Relaxed structures from a DFT study of these cases:
- bis(N,N'-diisopropylacetamidinato)manganese adsorbed on amorphous SiO2 with 4.1 OH per nm²
- the reaction O-H* + Mn(iPr-amd)2 → O-Mn(iPr-amd)* + HiPr-amd (Mn(iPr-amd)2 = bis(N,N'-diisopropylacetamidinato)manganese) on amorphous SiO2 with 4.1 OH per nm²

They can include metastable forms and reference structures, such as a clean host or a free molecule. Learned potentials proposed many of the starting structures, and made any amorphous part.

A slab (C8H28MnN2O60Si29, net moment 5 μB), relaxed in r2SCAN+rVV10 with the first 34 atoms held:
128
Lattice="12.0481 0 0 -0.1842 12.0409 0 0 0 32.5" pbc="T T F"
H 6.495 8.504 6
H 1.397 2.37 6.221
H 5.891 4.253 6.189
H 11.44 11.547 6.236
O 0.269 11.59 6.618
O 0.771 2.226 6.933
O 8.161 3.645 7.092
H 10.634 4.226 7.212
Si 6.606 3.958 7.436
Si 6.571 8.685 7.449
Si 0.771 0.764 7.654
O 7.192 10.182 7.744
H 2.94 4.14 7.884
Si 9.444 3.98 8.027
O 5.941 2.668 8.148
O 7.549 7.546 8.092
O 5.076 8.57 8.086
O 2.237 0.405 8.21
O 6.488 5.182 8.481
O 9.145 0.083 8.704
O 11.695 0.874 8.784
O 9.067 5.368 8.81
O 3.884 10.753 8.875
O 9.703 2.679 8.951
Si 7.654 6.183 8.968
Si 7.948 10.878 9
Si 3.326 0.06 9.346
Si 10.2 1.178 9.301
Si 4.285 9.267 9.312
O 8.806 9.659 9.647
O 2.968 8.441 9.835
O 6.863 11.426 10.101
O 5.329 9.28 10.562
O 2.308 11.819 10.685
Si 3.015 4.293 9.327
O 3.016 5.891 9.445
O 4.47 1.165 9.66
Si 5.366 2.515 9.67
O 4.383 3.747 9.987
O 1.806 3.597 10.157
O 7.32 6.42 10.536
Si 2.856 7.015 10.56
O 6.523 2.626 10.811
O 10.348 1.095 10.902
Si 9.194 9.477 11.219
O 1.41 6.775 11.262
O 11.726 3.274 11.546
O 10.676 10.002 11.521
O 4.136 7.019 11.568
Si 1.292 3.305 11.666
O 8.999 7.961 11.715
Si 7.106 11.492 11.705
O 9.035 3.186 11.762
Si 10.442 2.363 11.916
Si 4.957 8.396 11.905
O 7.956 0.865 12.037
Si 7.606 2.438 12.01
Si 7.653 7.086 11.964
Si 2.007 0.278 12.141
O 8.172 10.36 12.102
O 1.949 1.913 12.219
O 0.334 11.781 12.375
O 6.401 7.995 12.492
O 1.689 4.566 12.649
Si 1.181 6.117 12.728
O 5.859 11.318 12.722
O 3.946 9.244 12.834
Si 11.407 10.594 12.836
O 7.936 6.054 13.172
O 11.713 6.13 13.326
O 2.759 11.617 13.274
O 10.699 1.851 13.409
O 0.201 9.325 13.398
O 7.129 2.766 13.522
O 1.954 7.178 13.701
Si 3.366 10.264 13.947
O 10.371 11.257 13.906
Si 1.16 8.45 14.368
Si 5.954 11.281 14.372
Si 10.327 0.741 14.535
Si 8.234 6.467 14.727
H 8.046 10.523 14.658
O 8.738 0.947 14.817
Si 11.2 6.575 14.818
O 9.713 7.166 14.756
O 6.212 0.733 14.944
Si 7.38 1.853 14.873
O 2.279 9.489 14.888
O 7.138 10.279 14.872
O 4.581 10.649 14.919
H 7.053 8.366 15.103
O 7.125 7.433 15.361
O 0.155 7.72 15.427
H 11.719 4.523 15.645
O 8.322 5.129 15.65
O 11.217 0.976 15.816
O 11.128 5.265 15.796
H 9.233 4.918 15.913
H 7.503 3.704 16.067
H 9.987 9.512 16.103
O 7.277 2.761 16.183
H 3.438 11.946 16.911
H 8.762 8.689 17.08
C 9.51 9.482 17.085
H 8.994 10.433 17.25
Mn 0.031 0.171 17.269
H 3.528 10.312 17.566
C 3.632 11.368 17.818
H 11.071 8.322 17.985
N 11.473 10.38 18.137
H 4.668 11.553 18.113
C 10.544 9.267 18.18
H 2.767 1.821 18.338
H 1.446 8.404 18.361
N 1.283 11.534 18.52
C 0.659 10.354 18.633
C 2.659 11.785 18.913
C 2.989 1.227 19.229
C 1.291 9.11 19.182
H 4.009 1.46 19.538
C 9.853 9.179 19.542
H 9.157 8.339 19.567
H 2.251 9.306 19.65
H 9.292 10.098 19.728
H 2.884 11.224 19.829
H 0.633 8.625 19.902
H 2.303 1.527 20.023
H 10.569 9.055 20.356

A molecule (C8H18N2), relaxed in r2SCAN+rVV10:
28
C8H18N2
H 1.806 1.633 -0.517
C -0.389 1.142 -2.393
C 0.842 0.38 -1.909
C 2.021 0.548 -2.854
N 1.249 0.797 -0.575
C 0.543 0.448 0.55
C 1.028 1.121 1.813
N -0.409 -0.402 0.457
C -1.097 -0.861 1.647
C -2.597 -0.865 1.369
C -0.609 -2.264 2.002
H -1.207 1.018 -1.684
H -0.163 2.207 -2.494
H -0.714 0.77 -3.366
H 0.582 -0.677 -1.823
H 2.882 -0.03 -2.516
H 2.317 1.6 -2.919
H 1.755 0.221 -3.859
H 1.328 0.38 2.555
H 0.236 1.725 2.257
H 1.884 1.766 1.618
H -0.918 -0.208 2.514
H -3.155 -1.23 2.234
H -2.812 -1.509 0.515
H -2.947 0.141 1.129
H 0.461 -2.261 2.219
H -0.779 -2.936 1.159
H -1.139 -2.655 2.874

A slab (C8H28MnN2O60Si29, net moment 5 μB), relaxed in r2SCAN+rVV10 with the first 34 atoms held:
128
Lattice="12.0481 0 0 -0.1842 12.0409 0 0 0 32.5" pbc="T T F"
H 6.495 8.504 6
H 1.397 2.37 6.221
H 5.891 4.253 6.189
H 11.44 11.547 6.236
O 0.269 11.59 6.618
O 0.771 2.226 6.933
O 8.161 3.645 7.092
H 10.634 4.226 7.212
Si 6.606 3.958 7.436
Si 6.571 8.685 7.449
Si 0.771 0.764 7.654
O 7.192 10.182 7.744
H 2.94 4.14 7.884
Si 9.444 3.98 8.027
O 5.941 2.668 8.148
O 7.549 7.546 8.092
O 5.076 8.57 8.086
O 2.237 0.405 8.21
O 6.488 5.182 8.481
O 9.145 0.083 8.704
O 11.695 0.874 8.784
O 9.067 5.368 8.81
O 3.884 10.753 8.875
O 9.703 2.679 8.951
Si 7.654 6.183 8.968
Si 7.948 10.878 9
Si 3.326 0.06 9.346
Si 10.2 1.178 9.301
Si 4.285 9.267 9.312
O 8.806 9.659 9.647
O 2.968 8.441 9.835
O 6.863 11.426 10.101
O 5.329 9.28 10.562
O 2.308 11.819 10.685
Si 3.02 4.295 9.327
O 3.027 5.892 9.457
O 4.472 1.163 9.66
Si 5.369 2.512 9.672
O 4.384 3.743 9.99
O 1.804 3.6 10.144
O 7.319 6.418 10.536
Si 2.854 7.019 10.567
O 6.523 2.615 10.821
O 10.345 1.088 10.901
Si 9.195 9.47 11.215
O 1.401 6.786 11.257
O 11.715 3.276 11.525
O 10.68 9.993 11.498
O 4.127 7.033 11.584
Si 1.28 3.311 11.65
O 9.001 7.955 11.714
Si 7.108 11.487 11.706
O 9.037 3.177 11.766
Si 10.445 2.355 11.915
Si 4.959 8.404 11.912
O 7.962 0.856 12.049
Si 7.61 2.43 12.018
Si 7.654 7.081 11.966
Si 2.001 0.284 12.136
O 8.17 10.35 12.101
O 1.932 1.917 12.202
O 0.329 11.783 12.37
O 6.403 7.994 12.492
O 1.666 4.574 12.631
Si 1.166 6.127 12.722
O 5.863 11.32 12.729
Si 11.407 10.585 12.815
O 3.97 9.266 12.852
O 7.939 6.05 13.173
O 11.7 6.152 13.323
O 2.753 11.632 13.276
O 10.726 1.838 13.401
O 0.221 9.325 13.365
O 7.148 2.756 13.535
O 1.955 7.176 13.695
O 10.352 11.236 13.87
Si 3.37 10.286 13.957
H 3.954 2.114 14.3
Si 1.166 8.456 14.353
Si 5.965 11.272 14.378
Si 10.373 0.716 14.53
H 2.581 3.176 14.631
H 4.222 3.836 14.626
H 8.037 10.441 14.584
Si 8.233 6.454 14.732
Si 11.192 6.601 14.819
O 9.699 7.18 14.768
O 8.802 0.98 14.862
Si 7.426 1.852 14.887
C 3.62 2.965 14.895
O 2.281 9.498 14.879
O 7.133 10.246 14.864
O 4.573 10.692 14.941
O 6.273 0.715 14.963
H 7.027 8.328 15.132
O 7.104 7.392 15.373
O 0.151 7.747 15.41
O 8.343 5.102 15.634
O 11.322 0.869 15.778
H 11.807 4.621 15.752
O 11.126 5.295 15.8
H 9.254 4.91 15.909
H 7.519 3.701 16.085
O 7.268 2.762 16.194
C 3.725 2.66 16.38
Mn 0.992 0.698 16.529
H 4.768 2.421 16.606
N 2.871 1.529 16.703
H 2.289 4.157 16.997
H 3.965 4.733 16.985
C 3.326 3.878 17.213
H 5.36 0.542 17.334
H 1.114 9.268 17.344
C 3.237 0.555 17.537
N 2.071 11.72 17.772
C 4.613 0.461 18.124
H 3.398 3.666 18.282
C 1.064 9.612 18.375
H 0.096 10.097 18.528
H 3.143 10.07 18.498
C 2.19 10.589 18.676
H 4.576 11.568 18.658
H 4.786 1.289 18.814
H 1.116 8.742 19.031
C 2.134 11.036 20.136
H 1.179 11.529 20.333
H 2.932 11.742 20.372
H 2.225 10.181 20.809

A slab (H12O60Si29), relaxed in r2SCAN+rVV10 with the first 34 atoms held:
101
Lattice="12.0481 0 0 -0.1842 12.0409 0 0 0 32.5" pbc="T T F"
H 6.495 8.504 6
H 1.397 2.37 6.221
H 5.891 4.253 6.189
H 11.44 11.547 6.236
O 0.269 11.59 6.618
O 0.771 2.226 6.933
O 8.161 3.645 7.092
H 10.634 4.226 7.212
Si 6.606 3.958 7.436
Si 6.571 8.685 7.449
Si 0.771 0.764 7.654
O 7.192 10.182 7.744
H 2.94 4.14 7.884
Si 9.444 3.98 8.027
O 5.941 2.668 8.148
O 7.549 7.546 8.092
O 5.076 8.57 8.086
O 2.237 0.405 8.21
O 6.488 5.182 8.481
O 9.145 0.083 8.704
O 11.695 0.874 8.784
O 9.067 5.368 8.81
O 3.884 10.753 8.875
O 9.703 2.679 8.951
Si 7.654 6.183 8.968
Si 7.948 10.878 9
Si 3.326 0.06 9.346
Si 10.2 1.178 9.301
Si 4.285 9.267 9.312
O 8.806 9.659 9.647
O 2.968 8.441 9.835
O 6.863 11.426 10.101
O 5.329 9.28 10.562
O 2.308 11.819 10.685
Si 3.011 4.297 9.33
O 3.005 5.893 9.464
O 4.47 1.166 9.662
Si 5.363 2.519 9.667
O 4.382 3.751 9.986
O 1.807 3.59 10.156
O 7.332 6.403 10.545
Si 2.842 7.022 10.577
O 6.533 2.638 10.798
O 10.358 1.092 10.901
Si 9.193 9.476 11.218
O 1.402 6.789 11.287
O 10.682 9.992 11.5
O 11.737 3.271 11.558
O 4.128 7.033 11.581
Si 1.304 3.315 11.674
O 8.996 7.962 11.717
Si 7.11 11.5 11.705
O 9.058 3.189 11.758
Si 10.46 2.358 11.913
Si 4.956 8.403 11.91
O 7.974 0.874 12.009
Si 7.623 2.446 11.984
Si 7.653 7.085 11.969
Si 2.012 0.286 12.138
O 8.177 10.368 12.104
O 1.956 1.918 12.222
O 0.335 11.789 12.363
O 6.404 8 12.48
O 1.695 4.576 12.645
O 5.868 11.364 12.736
Si 1.174 6.123 12.758
Si 11.446 10.564 12.802
O 3.978 9.271 12.852
O 7.924 6.088 13.218
O 0.266 9.314 13.34
O 2.757 11.629 13.273
O 10.713 1.816 13.406
O 11.713 6.158 13.359
O 7.158 2.776 13.499
O 1.978 7.171 13.72
O 10.414 11.21 13.896
Si 3.371 10.284 13.958
Si 1.184 8.449 14.369
Si 5.935 11.345 14.388
Si 10.3 0.678 14.476
Si 8.206 6.625 14.736
O 9.72 7.205 14.75
H 8.035 10.657 14.713
O 8.725 0.873 14.756
Si 7.418 1.863 14.842
Si 11.208 6.598 14.869
O 2.291 9.503 14.888
O 7.135 10.365 14.898
O 4.569 10.711 14.937
O 6.204 0.802 14.956
H 7.132 8.623 15.114
O 7.155 7.671 15.327
O 0.157 7.774 15.423
O 8.132 5.346 15.774
O 11.062 0.904 15.879
H 7.676 3.742 15.936
O 11.287 5.349 15.886
H 11.994 0.703 15.968
H 10.494 4.829 16.042
O 7.483 2.805 16.127
H 7.805 5.633 16.635

A slab (C8H28MnN2O60Si29, net moment 5 μB), relaxed in r2SCAN+rVV10 with the first 34 atoms held:
128
Lattice="12.0481 0 0 -0.1842 12.0409 0 0 0 32.5" pbc="T T F"
H 6.495 8.504 6
H 1.397 2.37 6.221
H 5.891 4.253 6.189
H 11.44 11.547 6.236
O 0.269 11.59 6.618
O 0.771 2.226 6.933
O 8.161 3.645 7.092
H 10.634 4.226 7.212
Si 6.606 3.958 7.436
Si 6.571 8.685 7.449
Si 0.771 0.764 7.654
O 7.192 10.182 7.744
H 2.94 4.14 7.884
Si 9.444 3.98 8.027
O 5.941 2.668 8.148
O 7.549 7.546 8.092
O 5.076 8.57 8.086
O 2.237 0.405 8.21
O 6.488 5.182 8.481
O 9.145 0.083 8.704
O 11.695 0.874 8.784
O 9.067 5.368 8.81
O 3.884 10.753 8.875
O 9.703 2.679 8.951
Si 7.654 6.183 8.968
Si 7.948 10.878 9
Si 3.326 0.06 9.346
Si 10.2 1.178 9.301
Si 4.285 9.267 9.312
O 8.806 9.659 9.647
O 2.968 8.441 9.835
O 6.863 11.426 10.101
O 5.329 9.28 10.562
O 2.308 11.819 10.685
Si 3.016 4.294 9.33
O 3.003 5.889 9.467
O 4.468 1.166 9.66
Si 5.364 2.515 9.664
O 4.386 3.749 9.99
O 1.81 3.582 10.148
O 7.331 6.387 10.547
Si 2.834 7.023 10.574
O 6.538 2.622 10.788
O 10.349 1.083 10.9
Si 9.201 9.47 11.214
O 1.385 6.795 11.273
O 11.727 3.268 11.531
O 10.691 9.977 11.508
O 4.113 7.034 11.587
Si 1.291 3.309 11.659
O 9.007 7.948 11.694
Si 7.111 11.481 11.717
O 9.054 3.178 11.754
Si 10.458 2.351 11.911
Si 4.958 8.4 11.904
O 7.963 0.861 12.042
Si 7.621 2.434 11.979
Si 7.666 7.078 11.963
Si 2.006 0.284 12.138
O 8.174 10.344 12.092
O 1.95 1.92 12.222
O 0.335 11.78 12.358
O 6.399 7.973 12.466
O 1.669 4.58 12.628
Si 1.159 6.13 12.743
Si 11.424 10.578 12.818
O 5.881 11.325 12.762
O 3.997 9.259 12.872
O 7.96 6.103 13.226
O 2.763 11.627 13.267
O 10.734 1.824 13.4
O 11.712 6.159 13.375
O 0.245 9.334 13.388
O 7.132 2.804 13.476
O 1.976 7.183 13.695
H 3.848 3.734 13.841
O 10.371 11.235 13.868
H 4.029 5.482 14.017
Si 3.389 10.296 13.958
H 5.419 4.41 14.285
C 4.342 4.515 14.422
Si 1.189 8.46 14.372
Si 5.985 11.329 14.421
Si 10.296 0.687 14.473
Si 8.237 6.705 14.726
O 9.745 7.297 14.74
O 8.772 1.067 14.837
Si 7.389 1.916 14.836
O 6.219 0.812 14.949
Si 11.202 6.623 14.872
O 2.324 9.484 14.892
H 7.274 9.531 14.948
O 7.231 10.51 14.994
O 4.578 10.718 14.951
O 7.179 7.811 15.186
O 0.203 7.743 15.446
H 1.904 3.865 15.552
O 11.246 0.759 15.785
O 8.185 5.442 15.803
H 2.169 5.596 15.812
H 7.618 3.822 15.904
C 3.971 4.416 15.897
O 11.15 5.351 15.876
O 7.307 2.916 16.095
C 2.477 4.596 16.126
H 10.252 5.073 16.097
Mn 5.673 7.152 16.155
H 11.221 1.564 16.304
H 4.281 3.429 16.258
N 4.726 5.443 16.612
H 7.715 5.687 16.641
H 2.219 4.49 17.182
C 5.458 5.207 17.694
N 6.379 6.164 17.914
H 5.951 3.19 18.106
H 9.01 6.678 18.294
H 4.282 3.614 18.508
C 5.31 3.971 18.524
H 8.042 8.138 18.524
C 8.308 7.175 18.967
C 7.058 6.336 19.194
H 5.61 4.147 19.554
H 7.371 5.358 19.586
H 8.824 7.363 19.909
H 5.838 7.99 19.85
C 6.132 7.001 20.21
H 5.224 6.414 20.362
H 6.63 7.121 21.174

A slab (C16H46MnN4O60Si29, net moment 5 μB), relaxed in r2SCAN+rVV10 with the first 34 atoms held:
156
Lattice="12.0481 0 0 -0.1842 12.0409 0 0 0 32.5" pbc="T T F"
H 6.495 8.504 6
H 1.397 2.37 6.221
H 5.891 4.253 6.189
H 11.44 11.547 6.236
O 0.269 11.59 6.618
O 0.771 2.226 6.933
O 8.161 3.645 7.092
H 10.634 4.226 7.212
Si 6.606 3.958 7.436
Si 6.571 8.685 7.449
Si 0.771 0.764 7.654
O 7.192 10.182 7.744
H 2.94 4.14 7.884
Si 9.444 3.98 8.027
O 5.941 2.668 8.148
O 7.549 7.546 8.092
O 5.076 8.57 8.086
O 2.237 0.405 8.21
O 6.488 5.182 8.481
O 9.145 0.083 8.704
O 11.695 0.874 8.784
O 9.067 5.368 8.81
O 3.884 10.753 8.875
O 9.703 2.679 8.951
Si 7.654 6.183 8.968
Si 7.948 10.878 9
Si 3.326 0.06 9.346
Si 10.2 1.178 9.301
Si 4.285 9.267 9.312
O 8.806 9.659 9.647
O 2.968 8.441 9.835
O 6.863 11.426 10.101
O 5.329 9.28 10.562
O 2.308 11.819 10.685
Si 3.016 4.294 9.331
O 3.013 5.889 9.472
O 4.471 1.164 9.661
Si 5.367 2.514 9.669
O 4.385 3.745 9.992
O 1.807 3.583 10.148
O 7.303 6.425 10.53
Si 2.847 7.023 10.579
O 6.533 2.62 10.804
O 10.368 1.099 10.899
Si 9.186 9.465 11.218
O 1.409 6.791 11.29
O 10.673 9.984 11.505
O 11.732 3.282 11.555
O 4.132 7.039 11.586
Si 1.298 3.312 11.664
O 8.991 7.949 11.707
Si 7.115 11.501 11.705
O 9.052 3.187 11.767
Si 10.457 2.364 11.915
Si 4.968 8.405 11.914
O 8.007 0.862 11.997
Si 7.626 2.428 11.991
Si 7.652 7.069 11.964
Si 2.001 0.283 12.135
O 8.16 10.348 12.106
O 1.948 1.917 12.222
O 0.326 11.781 12.355
O 6.407 7.99 12.507
O 1.705 4.571 12.634
O 5.874 11.398 12.744
Si 1.181 6.117 12.758
Si 11.439 10.556 12.804
O 4.001 9.273 12.869
O 7.91 6.011 13.144
O 0.267 9.308 13.335
O 2.751 11.626 13.266
O 10.723 1.816 13.403
O 11.731 6.136 13.364
O 7.137 2.726 13.5
H 4.076 4.16 13.532
O 1.987 7.168 13.723
O 10.397 11.194 13.892
H 5.684 4.724 13.999
Si 3.37 10.291 13.958
H 4.278 5.813 14.106
C 4.622 4.783 14.24
Si 1.177 8.444 14.367
Si 5.952 11.335 14.395
Si 10.323 0.666 14.466
O 9.699 7.202 14.648
H 8.008 10.468 14.584
Si 8.318 6.312 14.709
O 8.757 0.892 14.784
Si 7.442 1.875 14.879
Si 11.183 6.59 14.86
O 2.294 9.493 14.883
O 7.103 10.276 14.859
O 4.558 10.742 14.941
O 6.252 0.772 15.019
H 7.055 8.241 14.967
H 2.29 3.774 15.354
O 7.166 7.354 15.359
O 0.151 7.76 15.418
O 8.476 5.063 15.632
C 4.36 4.316 15.663
O 11.251 0.779 15.788
H 4.71 3.284 15.758
H 7.863 3.809 15.931
O 11.146 5.348 15.885
H 2.529 5.434 15.919
C 2.88 4.404 16.022
H 10.208 5.037 15.971
O 7.482 2.855 16.124
H 5.537 5.989 16.103
H 11.291 1.634 16.223
H 9.658 9.294 16.192
N 5.177 5.154 16.549
H 3.67 8.577 16.87
H 2.692 4.089 17.05
C 9.945 9.516 17.221
H 10.861 10.109 17.199
H 3.473 11.001 17.291
H 8.654 11.191 17.413
Mn 6.979 7.541 17.512
H 5.377 11.761 17.497
C 5.77 4.812 17.707
H 10.166 8.564 17.715
N 5.479 8.968 17.746
H 4.586 3.018 17.794
C 4.027 8.959 17.836
N 7.637 9.429 17.94
C 6.385 9.915 17.965
C 8.833 10.252 17.956
H 2.217 10.063 18.083
C 3.288 10.273 18.078
H 7.014 11.966 18.119
N 6.621 5.648 18.245
C 6.105 11.374 18.205
H 6.254 2.835 18.32
C 5.393 3.503 18.332
H 9.025 4.473 18.352
H 4.097 6.975 18.713
H 9.212 6.178 18.755
H 2.534 7.789 18.898
C 3.617 7.937 18.899
H 3.545 10.711 19.044
C 8.847 5.215 19.13
H 5.704 11.519 19.21
H 5.076 3.657 19.364
C 9.259 10.589 19.384
H 10.161 11.206 19.389
C 7.36 5.302 19.463
H 7.04 4.328 19.84
H 3.921 8.283 19.891
H 9.468 9.666 19.932
H 8.47 11.124 19.916
H 9.427 4.958 20.018
H 7.397 7.343 20.196
C 7.086 6.349 20.538
H 6.023 6.396 20.778
H 7.643 6.122 21.449
